Compound & System & Theory & Remark & Result \\
\hline
AlEt3 adsorbed on bare Si0.5Ge0.5(100), with buckled dimers (p(2×2)) & coverage 0.82 per nm², reacted: split into AlC4H10 (on Ge) and C2H5 (on Si), 1 Al-C bond opened & RPBE-D3//r²SCAN+rVV10 & the same calculation in r2SCAN+rVV10 missed its lab check; one random arrangement of the alloy; counts from the monomer, though the vapour can be largely dimers; other products may be lower & reactive adsorption energy E_ads vs. gas-phase adsorbate (more negative = stronger binding) -2.22 eV \\
amorphous In-Ga-Zn oxide (In:Ga:Zn = 1:1:4) & Zn atom (bonded to 5 O; 3.36 Å from the defect) at interstitial H (charge -1; as H on metal; nearest metals Ga at 1.5 Å, Ga at 2.3 Å, Zn at 2.5 Å, Zn at 3.0 Å and Ga at 3.1 Å) & LAK on r²SCAN geometries & such values missed their lab check; a learned potential made the glass; usually not the lowest form at this charge & nuclear quadrupole coupling constant C_Q of ⁶⁷Zn -19.1 MHz \\
H adatom on clean Rh(111) & coverage 1.01 per nm² & vdW-DF2 & the same calculation in r2SCAN+rVV10 missed its lab check & energy of adsorption, negative when adsorption is favorable -2.66 eV; adsorption energy referenced to half a gas-phase H2 molecule -0.21 eV \\
free-standing ZrO2 slab (parent phase: polar orthorhombic Pca21, orientation: (111), cation layers: 5) & polar axis c, with 4 × (O replaced by 2 F) on each face per 46 Å² cell & r²SCAN+rVV10 & not checked against measurements & average metal–oxygen bond distance for O bonded to 3 cations at the negatively poled surface 2.12 Å; ⟨q_Bader⟩ of O bound to 3 cations at the P− face -1.29 e; average metal–oxygen bond distance for O bonded to 4 cations at the negatively poled surface 2.18 Å; ⟨q_Bader⟩ of O bound to 4 cations at the P− face -1.32 e \\
alpha-Al2O3 & Na substitutional on Al, charge -2, atom: Al with 6 O at 1.89 to 1.93 Å, 2.7 Å from the defect & r2SCAN & - & ground-state Bader charge of Al 2.52 e; Al Bader charge variation ΔQ with respect to the perfect lattice 0.00 e \\
4H-SiC(0001), with one OH on each top Si atom & O atom (bonded to O and Si of the surface) of reacted atomic O (turned into HO2 (with OH from the slab, on Si)), coverage 1.02 per nm² & r²SCAN ΔSCF on r²SCAN+rVV10 geometries & not checked against measurements; an idealized termination; other products may be lower; less sure, as electrons probably drifted into a level that the hole pulls down & XPS chemical shift of O 1s vs. O bonded to 2 H in H2O(g) -2.37 eV; O 1s core-level shift minus its initial-state part, relative to O bonded to 2 H in gas-phase H2O -3.68 eV \\
amorphous InGaZnO4 & Zn atom (bonded to 5 O at 1.93 to 2.25 Å), defect-free, quenched sample 5 & HSE06 on r²SCAN geometries & such values missed their lab check; a learned potential made the glass & nuclear quadrupole coupling constant C_Q of ⁶⁷Zn -13.7 MHz \\
P at the fcc Ir Σ9 (114)[1-10] symmetric tilt GB & one solute atom per 1.25 nm² & r2SCAN & only its sign was checked against measurements; the parted cell's thin grains changed as it relaxed & Rice-Wang change in cleavage work per impurity atom (negative when embrittling), impurity left in place on cleavage -0.95 eV; change in the Griffith work of interfacial separation due to the solute (solute left at the site where cleavage finds it) -0.12 J/m2 \\